Crystal, Symmetry, System, Theory, Remark, Result, measured
(100)-oriented Mn2FeZnN surface, #123, -, r2SCAN, "on the MnZn side of (100), next to Mn and Zn", "adsorption energy ΔE_ads of H2 dissociated into neighboring fragments, calculated with r2SCAN -0.40 eV", -
Li2MgSiO4, #7, "v(Si)^{0}, Si-rich", r2SCAN, -, formation energy 14.00 eV, -
SrGa2O4, P6322, -, G0W0 from r²SCAN, -, computed E_g (G0W0) 5.27 eV, SrGa2O4 (phase not stated): optical gap = 4.7 eV (optical absorption)
Cd2P2Se6, #148, -, G0W0 from r²SCAN (with r²SCAN's spin-orbit coupling added), -, "computed G0W0+SOC direct band gap 2.58 eV; computed direct QP gap minus fundamental QP gap (G_0W_0, SOC included) 0.20 eV", -
orthoferrite SmFeO3, Pnma, "ion: O, by: vacancy, directions: 1", "a search for hops corrected in HSE06 (with a learned potential, which alone relaxed some or all structures)", here with no correction for the supercell's size, HSE06 migration energy for vacancy-mediated O diffusion along the most favorable pathway 0.53 eV, -
(111)-oriented Ti6Ni7Al16 surface, #225, -, r2SCAN, -, ΔE_H* (r2SCAN) -1.52 eV, -
(001)-oriented Ti4MoC5 surface, #87, -, RPBE, "on (001), O next to Ti, H to C and Ti", RPBE energy barrier for dissociative chemisorption of H2O(g) 0.35 eV; activation barrier E_a for H2O(ads) dissociation calculated with the RPBE functional 0.60 eV; transition-state energy E_TS for dissociative adsorption of H2O with the RPBE functional 0.35 eV, -
(312)-oriented Nb6IrGa surface, #200, -, r2SCAN, -, work function 3.83 eV, -
Sr7Cu16VSi8Se32, #1, -, r²SCANh, -, mean atomic volume 23.4 Å^3/atom, -
Ge2Se3, #166, -, r²SCAN+rVV10, -, mean atomic volume 22.1 Å^3/atom, -
BaBe2N2, #140, -, HSE06, -, "p-type Fermi surface complexity factor calculated with the HSE06 hybrid functional 9.2; m_h* in the lightest direction (HSE06) 1.49 m_0; m_h* in the heaviest direction (HSE06) 31.78 m_0; minimum vertical separation between the two highest valence bands near the VBM (HSE06) 0.04 eV; assured hole Fermi surface complexity factor (HSE06) 3.4; assured m*_DOS,h (HSE06) 4.57 m_0", -
BaAlBO4, #8, Pt(Al), "r²SCAN, against HSE06's band edges", -, "E_C − E_D 4.57 eV; defect acceptor level above the valence band edge 3.65 eV; deepest defect energy level (above the VBM or below the CBM, whichever is closer) 2.41 eV", -
RbCuZrSe3, #63, -, r²SCAN+rVV10, another defect is cheaper, ΔE for the lowest-energy site swap of two unlike atoms 2.17 eV, -
MgCd2O3, Cmc21, -, HSE06, -, computed bandgap 2.28 eV, -
(001)-oriented ZrTaN surface, #129, slab: large, r2SCAN, -, ΔE_F* (r2SCAN) -2.198 eV, -
CdAlSbS, #9, -, r²SCAN+rVV10, -, minimum eigenvalue of the hole effective-mass tensor 0.47 m_0; maximum eigenvalue of the hole effective-mass tensor 3.06 m_0; energy separation between the VBM and the opposite-spin valence band edge 0.00 eV; energy separation to the next band at the valence band maximum 0.62 eV, -
MnHf15O32, P1, -, r2SCAN, -, mean atomic volume 11.1 Å^3/atom, -
(111)-oriented CaAu2Si surface, #62, -, r2SCAN, perhaps lowered by a distortion, E_surf 0.79 J m⁻², -
Er2AgAl3, R-3m, -, r2SCAN, 4f moments left out, magnetic moment per atom 0.00 μB/atom, -
FeRhSb6, #12, -, r²SCAN+rVV10, -, mean atomic volume 24.4 Å^3/atom, -
Zn2Si2AsP3, C2, -, r²SCAN+rVV10, -, incompressibility 92 GPa, -
(111)-oriented ZrSi2-type LuGe2 surface, -, -, r2SCAN, -, work function 4.02 eV, -
NaAu6Ga4, #187, -, r2SCAN, -, enthalpy of formation -0.22 eV/atom, -
BaHg3Bi2, #191, -, r²SCAN+rVV10, -, mean atomic volume 30.7 Å^3/atom, -
Co(SCN)2, C2/m, -, r²SCAN+U, -, ρ 2.39 g cm⁻³, density = 1.955 g/cm³
TiAsTe, #71, -, r²SCAN+rVV10, -, incompressibility 92 GPa, -
Hf3ZrO8, #2, -, HSE06, -, static dielectric constant κ 17.4, -
Sc11Ta3O24, #1, -, r2SCAN, -, shear modulus of elasticity 84 GPa; Young's modulus E 219 GPa, -
TiCo2B4, Immm, -, r2SCAN, -, enthalpy of formation -0.58 eV/atom, -
Ca2LaTaO6, #4, -, "derived from HSE06, and from the study of doping limits (r²SCAN, against HSE06's band edges)", -, separation of the n-type and p-type Fermi-level pinning energies 2.59 eV, -
Rb3PS4, #62, -, "derived from HSE06, and from the study of self-trapping (r²SCAN+rVV10, with the carrier's self-interaction removed), with any spin-orbit correction", -, computed band gap (including any spin-orbit correction) minus the self-trapped hole level depth 2.68 eV, -
Zr15GaSi16, C2, -, LDA, -, mean atomic volume 16.9 Å^3/atom, -